[DFT-r2SCAN] m-HfO2, F-La pair (F_i–La_Hf), in its lowest form at each charge (remark: not checked against measurements): P_min (q = -2, EF at VBM), lowest principal value of the elastic dipole tensor Pij (P > 0 for expansion) = 18.9 eV, middle eigenvalue of the elastic dipole tensor, charge state -2, EF at the valence band maximum (positive for lattice expansion) = 22.3 eV, highest principal component of the elastic dipole tensor, P_max (charge state -2, Fermi level at the valence band maximum, positive for expansion of the host) = 29.6 eV